First-principles data

Within HSE06 hybrid DFT, the point defect Tc_Zr in monoclinic zirconia (No. 14) (charge -3, spin 1, about C1 symmetry, nucleus: Zr with 7 O at 2.05 to 2.29 Å, 3.19 Å from the atom with the most spin) (remark: hardly checked against measurements for such a metal; this charge is never the stable one; the ground state is unsure; the isotropic part is numerically unsure by about 3 MHz; the isotropic part lacks core polarization) is found to have a zirconium-91 principal hyperfine coupling (smallest in magnitude) of -5.26 MHz, a ⁹¹Zr hyperfine interaction tensor eigenvalue of second-largest magnitude of -5.97 MHz and an A(⁹¹Zr) principal value (largest in magnitude) of -6.64 MHz.
The Zr_Al–Hf_Al complex in alpha-alumina (charge 0, atom: Hf with 6 O at 2.06 to 2.15 Å and 1 Zr at 2.60 Å, part of the defect) was studied in r²SCAN ΔSCF (remark: such values missed their lab check, which had only other elements; the frozen core may make Hf's shifts 10 to 20% too large; less sure, as charge may have moved towards the hole), where its Hf 4f core-level binding energy shift relative to substitutional Hf on the Al site in charge state +1 equals -2.85 eV and its core-hole screening contribution to the Hf 4f binding-energy shift with respect to substitutional Hf_Al with charge +1 equals -0.55 eV.
An O atom (of a hydroxyl; neighbours Zn at 1.91 Å (which has 4 O), Zn at 2.01 Å (4 O), Zn at 2.09 Å (5 O); H at 0.993 Å; 0.99 Å from the defect) at interstitial H (charge +1; as a hydroxyl; nearest metals Ga at 2.3 Å, Zn at 2.4 Å, Zn at 2.4 Å, Ga at 2.7 Å and Zn at 2.7 Å) in amorphous In-Ga-Zn oxide (In:Ga:Zn = 1:3:2) (1 eV broadening, energy scale calibrated to ZnO's measured peak) was studied in r²SCAN with a full core hole (remark: such values missed their lab check; a learned potential made the glass), where its leading-edge position of the O K-edge XAS at σ_abs = 0.25 Mb equals 533.95 eV, its O K-edge XAS centroid (528–548 eV) equals 540.04 eV, its oxygen K-edge absorption peak energy (1st of 2 peaks) equals 539.9 eV and its energy position of oxygen K-edge XANES peak 2 of 2 equals 547.1 eV.
Within ωB97M-V/C-PCM//B3LYP-D4, the wet hydrolysis step breaking the Si–C bond of SiF3–CH2F, a low-k film cluster model with or without prior plasma exposure (3 further explicit waters, in pure water, associative path) (remark: this method missed its lab check; the change with temperature is unreliable) is found to have a base-10 logarithm of the per-bond Eyring rate (s⁻¹) in neat water at 80 °C of -9.1 and a base-10 logarithm of the per-bond Eyring rate (s⁻¹) in neat water at 160 °C of -6.5.
Within ωB97M-V/C-PCM//B3LYP-D4, HF-mediated W–O bond scission in the WO3 model cluster WO2(OH)-OWO2OH in water (no further explicit waters, etchant at 1 mol/L, a path on which the metal first binds the new group) (remark: this method missed its lab check; the change with temperature is unreliable; the metal has fewer neighbors than in many solids, so may react far more easily than its film; the metal may hold too few waters; ωB97M-V's barriers on metals are below measured ones; forms with a further bridge, which can be much lower, were left out) is found to have a log10 of the pseudo-first-order Eyring rate constant per bond in s⁻¹ at 80 °C and 1 mol/L etchant of 5.2.
Mg-Si co-doped h-BN-like Al0.75Sc0.25N (4.17% Mg, 4.17% Si of cation sites), constrained to be planar (stress-free, one quasi-random Al32Sc12Si2Mg2N48 cell) was studied in HSE06 on r²SCAN+rVV10 geometries (remark: this method missed its lab check), where its theoretical electronic band gap (counting any defect levels) equals 3.2 eV.
The nearest metal to an H on metal at an O vacancy holding one H (charge +1) in amorphous indium-zinc oxide (1:1 In:Zn) was studied in LAK ΔSCF on r²SCAN geometries (remark: not checked against measurements; a learned potential made the glass; without the cell's charged background, about 0.2 eV higher per unit of positive charge; some sites include a lasting rearrangement of the glass), where its In 3d binding energy minus its mean value in the defect-free film (averaged over 7 In sites) equals 0.13 eV, its ΔE_B(In 3d) relative to the In average in the defect-free film (minimum of 7 In sites) equals -0.12 eV, its In 3d binding energy minus its mean over In atoms in the defect-free film, highest of 7 sites where the atom in question is In equals 0.65 eV, its In 3d XPS binding energy shift from the indium average of the defect-free film, mean of the 4 sites coordinated to 4 O and 1 H equals 0.28 eV and its In 3d XPS binding energy shift from the indium average of the defect-free film, mean of the 3 sites coordinated to 5 O and 1 H equals -0.08 eV.
the transition state of the gas-phase protolysis Rh(EtCp)(chd) + PH3 → Rh(PH2)(chd) + EtCpH (singlet path; EtCpH: 1-ethylcyclopentadiene, chd: 1,3-cyclohexadiene) was studied in ωB97X-D3(BJ), where its distance between the Rh and C atoms of the bond being broken equals 2.26 Å, its Mayer bond order for the Rh-C bond being cleaved equals 0.75, its distance between the H and P atoms of the bond being broken equals 1.71 Å, its Mayer bond order for the H-P bond being cleaved equals 0.46, its Rh-P distance (forming bond) equals 2.26 Å and its BO_Mayer(Rh–P) of the forming bond equals 0.84.
an adsorbed aluminum cluster of 6 atoms on clean RuO2(110) (lowest form found, unreacted with the surface) was studied in DFT (PBEsol) (remark: the same calculation in r2SCAN+rVV10 missed its lab check; a larger cell may hold a lower, longer shape; rests on an intact structure that is metastable against reacting with the surface; the slab's magnetism may be an artefact), where its E_b/n relative to isolated adatoms (positive = attractive) equals 0.27 eV, its E_detach (one atom to an isolated adatom) equals 0.56 eV, its E/atom above the bulk metal equals -1.02 eV, its cluster binding energy per atom with respect to atoms in vacuum (> 0 if bound) equals 4.83 eV, its energy required to break up into separate 4- and 2-atom clusters on the surface equals -0.56 eV and its energy required to break up into separate 3- and 3-atom clusters on the surface equals 0.22 eV.
Within r²SCAN ΔSCF, a Ga atom (neighbours O at 1.81, 1.84, 1.84 and 1.89 Å; nearest metal Zn at 2.87 Å; 3.58 Å from the defect) at interstitial H (charge +1; as a hydroxyl; nearest metals Zn at 2.4 Å, Ga at 2.4 Å, Ga at 2.6 Å, Zn at 2.6 Å and Ga at 2.8 Å) in amorphous gallium-zinc oxide (2:1 Ga:Zn) (remark: not checked against measurements; a learned potential made the glass; includes a lasting rearrangement of the glass; without the cell's charged background, about 0.2 eV higher per unit of positive charge) is found to have a Ga 2p XPS binding energy shift vs. the mean over Ga atoms in the defect-free film of 0.11 eV.
Within LAK ΔSCF on r²SCAN geometries, an O atom (bonded to 3 Al at 1.81 to 1.84 Å; 4.4 Å into the amorphous Al2O3 from the electrode's outer plane) in a stack of Pt(111)/a-Al2O3/Pt(111) (remark: atoms' shifts narrowly missed their lab check; one small model of the interface; the oxide's binding energies are probably too high) is found to have an O 1s BE (vs. E_F, calibrated to one measured line) of 531.07 eV.
Pt on In's site in zinc-blende InP (F-43m) (charge +1, spin 1, about Cs symmetry, nucleus: In with 4 P at 2.55 to 2.60 Å, 4.15 Å from the atom with the most spin, mean of 2 alike) was studied in r²SCAN on HSE06 geometries (remark: the ground state is unsure; the isotropic part lacks core polarization; in a test radical the isotropic part was over 25% off the all-electron value), where its ¹¹⁵In isotropic hyperfine constant equals 26.8 MHz and its axial component of the ¹¹⁵In hyperfine tensor, (A∥ − a_iso)/2 equals 4.57 MHz.
An O atom (neighbours Zn at 1.94 Å (which has 4 O), Zn at 1.96 Å (4 O), In at 2.10 Å (6 O); 3.28 Å from the defect) at an O vacancy holding one H (charge 0; as H on metal; the missing O was bonded to 2 In and 2 Zn; nearest metals In at 1.7 Å, In at 2.1 Å, Zn at 2.5 Å, Zn at 2.7 Å and Zn at 2.9 Å) in amorphous In-Ga-Zn oxide (In:Ga:Zn = 5:1:6) was studied in LAK on r²SCAN geometries (remark: not checked against measurements; a learned potential made the glass; it may ionize in a larger cell; this form is never the stable one in HSE06), where its isotropic hyperfine interaction constant of the ¹⁷O nucleus equals -32.2 MHz, its oxygen-17 principal hyperfine parameter A of smallest magnitude equals -24.2 MHz, its ¹⁷O HFC tensor principal value of intermediate magnitude equals -24.3 MHz and its principal ¹⁷O HFCC (largest in magnitude) equals -48.0 MHz.
Within DD-RSH-CAM + a hydrogenic model with r²SCAN's band mass, the point defect Mg_Ga in luzonite AlGa3As4 (an ordered alloy) (remark: this method missed its lab check) is found to have a trap level E_t − E_v (−/0) of 0.04 eV and a trap depth E_c − E_t (−/0) of 1.85 eV.
the cleavage of the Ge–Ge bond in the Ge cluster model GeH2(GeH3)-GeH3 by aqueous HF2⁻ (6 further explicit waters, etchant at 1 mol/L, direct path with no adduct) was studied in r²SCAN-D4/SMD//B3LYP-D4 (remark: this method missed its lab check), where its Gibbs free energy of the reactant complex relative to the separated reactants at 25 °C equals 33.5 kJ mol⁻¹, its ΔG(INT) relative to isolated reactants (bond cleaved, new group on central atom, T = 25 °C) equals 143.4 kJ mol⁻¹, its G_rel of the 2nd TS (H transfer, 25 °C, reference: reactants at infinite separation) equals 145.6 kJ mol⁻¹ and its G_rel of the product complex (25 °C, reference: infinitely separated reactants) equals 43.6 kJ mol⁻¹.
Within DLPNO-CCSD(T)/CBS//B3LYP-D4 plus ωB97M-V/SMD solvation, acid-mediated (H3O⁺) hydrolytic rupture of the Ge–O bond in the oxidized-SiGe model compound Ge(OH)3-OSiH3 in water (no further explicit waters, etchant at 1 mol/L, associative path) (remark: this method missed its lab check; with so few waters the barrier may be far off) is found to have an effective activation Gibbs energy at 25 °C (maximum rise above the lowest preceding minimum, reactants included) of 59.6 kJ mol⁻¹ and a log10 of the pseudo-first-order Eyring rate constant per bond in s⁻¹ at 25 °C and 1 mol/L etchant of 2.3.
Within PBEsol (partly with r²SCAN force constants) + T-matrix and Boltzmann transport, the point defect Fe_Sn in rutile tin dioxide (No. 136) (charge -1, 5 unpaired electrons, no free-carrier scattering, averaged over directions) (remark: the same calculation in r2SCAN missed its lab check on dopants that give free carriers; the defect's scattering is probably a little low; leaves out scattering by the defect's spin or reorientation) is found to have a lattice thermal conductivity κ_L (300 K, 1e17 defects/cm³) of 38.4 W/m·K, a κ_ph (T = 300 K, n_def = 1 × 10¹⁸ cm⁻³) of 38.3 W/m·K, a lattice thermal conductivity at 300 K for a defect concentration of 1 × 10¹⁹ cm⁻³ of 38.0 W/m·K, a κ_L at 300 K with 1 × 10²⁰ defects/cm³ of 35.4 W/m·K and a lattice part of the thermal conductivity at 300 K with 1 × 10²¹ defects per cm³ of 23.5 W/m·K.
The band of the Si-O stretch of OH bonded to Si (the higher in wavenumber of 2 such; one mode per cell) at the reacting site before the step O-H* + Hf(NMe2)4 → O-Hf(NMe2)3* + HNMe2 on 4H-SiC(0001), with one OH on each top Si atom (1.0 nm² cell) was studied in rev-vdW-DF2 (remark: an idealized termination), where its ω_harm equals 875 1/cm.
Within ωB97M-V/SMD//B3LYP-D4, the aqueous cleavage of the Al-N bond of Al(NH2)2(NH3)-NHAl(NH2)2(NH3) (a cluster model of AlN) by H2O2 (keeping its O-O bond) (3 further explicit waters, etchant at 1 mol/L, a path on which the metal first binds the new group) (remark: this method missed its lab check; includes the metal's uptake of water; the metal may hold too few waters; forms with a further bridge, which can be much lower, were left out) is found to have a reactant complex (RC) electronic energy relative to infinitely separated reactants of -327.0 kJ mol⁻¹, an electronic energy ΔE of the first TS (formation of the aluminum-oxygen bond) with the isolated reactants as zero of -289.2 kJ mol⁻¹, a reaction intermediate electronic energy (bond not yet cleaved, incoming non-water group coordinated to the metal, zero at infinitely separated reactants) of -336.0 kJ mol⁻¹, a second-step (Al–N bond scission) transition-state electronic energy relative to the reactants at infinite separation of -281.6 kJ mol⁻¹ and a ΔE_el(separated reactants → product complex) of -333.0 kJ mol⁻¹.
An O atom (bonded to 1 In and 3 Zn at 2.02 to 2.23 Å) in amorphous indium-zinc oxide (1:5 In:Zn) (defect-free, quenched sample 3) was studied in HSE06 on r²SCAN geometries (remark: such values missed their lab check; a learned potential made the glass), where its C_Q (e²qQ/h) of ¹⁷O equals 2.71 MHz.
an O vacancy with 2 N in place of 2 O beside it near the interface of amorphous Al2O3 on amorphous InGaZnO4 (6.4 Å into the amorphous InGaZnO4 from interface 1) was studied in HSE06 hybrid DFT (remark: one site in one model; shallow levels aren't counted; a nearby site is lower; a lower state of another sort isn't counted; includes a wider rearrangement of the stack; a more oxidized form may be more stable), where its most stable defect charge state with the Fermi energy at the amorphous InGaZnO4 valence-band edge equals 6 e.
Within optB86b-vdW on r²SCAN geometries, the point defect K_Al in AlOs (No. 221) (rich limits set by the pure elements or spontaneous vacancies, ignoring other compounds) (remark: not checked against measurements) is found to have a K impurity formation energy in the Os-rich limit, referenced to bulk K of 7.26 eV and a K impurity formation energy in the Al-rich limit, referenced to bulk K of 8.00 eV.
An O atom (bonded to 3 Al at 1.79 to 1.93 Å; 2.5 Å from the defect's centre; 4.6 Å into the amorphous Al2O3 from the interface) at an O vacancy (charge 0; 4.3 Å into the amorphous Al2O3 from the interface) in a stack of Si(001)–Al2O3 interface was studied in r²SCAN ΔSCF on HSE06 geometries (remark: atoms' shifts narrowly missed their lab check; one small model of the interface), where its core-level shift (CLS) of O 1s from its mean binding energy inside the pristine (defect-free) amorphous Al2O3 equals -0.43 eV.
An O atom (bonded to 3 In at 2.08 to 2.10 Å) (the higher in coupling of 2 such) in amorphous indium-zinc oxide (5:1 In:Zn) (defect-free, quenched sample 3) was studied in r2SCAN meta-GGA (remark: such values missed their lab check; a learned potential made the glass; the sign means little, as η is near 1), where its C_Q (e²qQ/h) of ¹⁷O equals 2.75 MHz and its EFG asymmetry parameter η equals 0.93.